Calculated properties

compound & system & functional & remark & result \\
\hline
I4/mmm ZrH2(101) on Cmc21 Y3GaO6(110) & - & r2SCAN+rVV10 & this method failed a lab check: work of separation & work of separation 1.32 J/m² \\
β-Ga$_{2}$O$_{3}$(010) with a Hf$_{2}$Pd overlayer & - & r2SCAN meta-GGA & - & energy per unit interface area -1.44 J/m² \\
TiSi$_{2}$(010) [Fddd]/YH$_{2}$(111) junction & - & r2SCAN+rVV10 & - & work of separation 1.75 J/m²; shortest distance across the interface 1.93 Å; Φ(film) − Φ(substrate) 1.59 eV \\
bilayer ThTe$_{3}$ & - & r2SCAN+rVV10 & - & interlayer normal stiffness 38.6 GPa/nm; interlayer shear stiffness 11.9 GPa/nm; interlayer gap between outermost atomic planes 3.286 Å \\
CaMnO$_{3}$(100) covered by NiAs(10$\bar{1}$0) & - & r2SCAN+rVV10 with HSE06 band edges & this method failed a lab check: a barrier's change between two metals on one substrate & Φ$_{Bn}$ -0.28 eV; Φ$_{Bp}$ 2.19 eV \\
graded SiO$_{2}$/Si(110) interface containing interstitial copper & 1.59·10¹⁴ at./cm² & HSE06 hybrid DFT & another sort of site lies lower; a nearly equal site gives another shift; energies inside the oxide are probably several eV too high; an idealized interface; this method failed its lab check & E$_{rel}$ of an interstitial in bulk Si vs. the main interface site 0.02 eV; energy of the interstitial configuration at the interface, measured from the primary interface site 0.00 eV; E(X_O, interface) − E(X, main interface site) -0.31 eV \\
Fd-3m ZnRh2O4(110) on P42/nmc HfO2(100) & - & r2SCAN+rVV10 & - & work of separation 2.66 J/m²; shortest distance across the interface 1.94 Å; interface dipole potential 0.98 eV \\
FeSe$_{2}$(001)/Ba$_{3}$P$_{2}$O$_{8}$(0001) junction & - & r2SCAN+rVV10 & - & work of separation 0.35 J/m²; shortest distance across the interface 3.32 Å; interface dipole potential 1.05 eV \\
cubic GaN(110)/BeO(11$\bar{2}$0) junction & - & r2SCAN+rVV10 & - & work of separation 0.75 J/m²; shortest distance across the interface 1.61 Å; interface dipole potential 0.02 eV \\
ZrCr2 on 4H-SiC(0001) & - & r2SCAN with HSE06 band edges & this method failed its lab check & Φ$_{Bn}$ 1.02 eV; Φ$_{Bp}$ 2.12 eV \\
film of a-Ge$_{0.6}$Al$_{0.4}$O$_{1.31}$N$_{0.33}$ on Si & - & r2SCAN meta-GGA & a learned potential made the glass; this method failed its lab check & density of the insulating layer 3.591 g/cc; optical permittivity of the dielectric 2.921 \\
Cmcm CaAg(010) on Pmn21 Cu2MgSiSe4(110) & - & r2SCAN+rVV10 with HSE06 band edges & this method failed a lab check: a barrier's change between two metals on one substrate & Φ$_{Bn}$ 0.17 eV; Φ$_{Bp}$ 1.94 eV \\
InAs(001) with a Zr$_{2}$Ga overlayer & - & r2SCAN meta-GGA & - & energy per unit interface area -0.27 J/m² \\
Ti$_{5}$Si$_{3}$(0001)/Si(111) interface with Pt substituted for Ti & 1.95·10¹⁴ at./cm² & HSE06 hybrid DFT & another sort of site lies lower; a lone dopant may differ; an idealized interface; the same calculation in r2SCAN failed its lab check & electron Schottky barrier height 0.62 eV; hole Schottky barrier height 0.54 eV \\
W3Co on amorphous ZrO2 & - & r2SCAN with HSE06 band edges & a learned potential made the glass; doubtful & Φ$_{Bp}$ 3.787 eV \\
LuIr$_{2}$(111)/Sc$_{2}$O$_{2}$S(0001) junction & - & r2SCAN+rVV10 & this method failed a lab check: work of separation & work of separation 1.82 J/m² \\
Y$_{2}$Si$_{2}$O$_{7}$(110) covered by Nb$_{5}$Si$_{3}$(100) & - & r2SCAN+rVV10 with HSE06 band edges & this method failed a lab check: a barrier's change between two metals on one substrate & Φ$_{Bn}$ 2.11 eV; Φ$_{Bp}$ 4.51 eV \\
PdCoO$_{2}$(0001)/FeSi$_{2}$(201) junction & - & r2SCAN+rVV10 & this method failed a lab check: work of separation & work of separation 4.75 J/m² \\
Er(10$\bar{1}$1)/Y$_{2}$GeO$_{5}$(10$\bar{1}$) junction & - & r2SCAN+rVV10 & - & shortest distance across the interface 2.17 Å; interface dipole potential 0.16 eV \\
TaTe$_{4}$(100)/RbCl(100) junction & - & r2SCAN+rVV10 & this method failed a lab check: work of separation & work of separation 0.20 J/m² \\
AlAs(110)/ZnCN$_{2}$(110) junction & - & r2SCAN+rVV10 & - & work of separation 0.76 J/m²; shortest distance across the interface 1.91 Å; interface dipole potential 0.11 eV \\
crystalline Ti$_{3}$MoC$_{4}$–a-Al$_{2}$O$_{3}$ interface & - & r2SCAN meta-GGA & a learned potential made the glass & workfunction of the detached gate metal 3.828 eV; work per unit area to separate the interface without relaxation 0.979 J/m² \\
CoGa(110)/RuIn$_{3}$(101) junction & - & r2SCAN+rVV10 & - & shortest distance across the interface 2.43 Å; interface dipole potential 0.93 eV \\
KNbO$_{3}$/PbGe$_{0.75}$Ti$_{0.25}$O$_{3}$ heterojunction grown on SrTiO$_{3}$(001) & - & a dielectric-dependent hybrid + SOC & this method failed a lab check: barrier for electrons & band offset CBM(second layer) − CBM(first layer) 0.655 eV \\